Computed values

According to DFT (r2SCAN), Cu (fcc) sigma-9 (221)[1-10] symmetric tilt boundary containing Zn (substituted for the most compressed Cu atom, one solute atom per 0.77 nm² of grain boundary) (remark: this method missed its lab check) has an impurity segregation energy with respect to the substitutional position in bulk Cu (negative = attractive) of 0.04 eV.
At the DFT (PBEsol) level, Mg dopant at the coincident-lattice interphase boundary between Cu(111) and body-centred cubic Ta(110) (0.78 nm² of interface per solute atom, supercell with 14:10 surface cells, rotation angle 10.2°, in-plane strains in Ta of 3.1% and -2.7%) (remark: not checked against measurements; an idealized interface, with no sites tried inside the Ta) shows an impurity segregation energy from substitutional solution in bulk copper, energetically most favourable site (negative if bound) of -0.18 eV.
At the DFT (r2SCAN) level, S at the coincidence interface of Cu(111) with Ta-terminated rock-salt TaN(111) (substituting on the most compressed Cu site, one solute atom per 0.72 nm², matched at 13:9 surface cells, rotated by 13.9°, TaN strained by -2.3% and -2.3%) (remark: not checked against measurements; an idealized interface, with no sites tried inside the TaN; the partner has distorted) shows an impurity segregation energy with respect to the substitutional position in bulk Cu (negative = attractive) of -1.08 eV.
At the RPBE level, Cr segregant at the coincidence interface between Cu(111) and β-Si3N4(0001) (one solute atom per 0.50 nm², with Si3N4 strained -0.3% and -0.3% to fit a 9:1 surface-cell match at 0° rotation) (remark: not checked against measurements; an idealized interface, with no sites tried inside the Si3N4) shows an impurity segregation energy from substitutional solution in bulk copper, energetically most favourable site (negative if bound) of -0.61 eV.
At the DFT (r2SCAN) level, ruthenium at the coincidence-lattice interface of copper (111) with the aluminum-terminated (0001) face of α-phase Al2O3 (substituting on the most compressed Cu site, one solute atom per 0.72 nm², matched at 13:4 surface cells, rotated by 13.9°, Al2O3 strained by -4.2% and -4.2%) (remark: not checked against measurements; an idealized interface, with no sites tried inside the Al2O3; the cell's two interfaces act on each other across the thin layer) shows an impurity segregation energy with respect to the substitutional position in bulk Cu (negative = attractive) of 0.31 eV.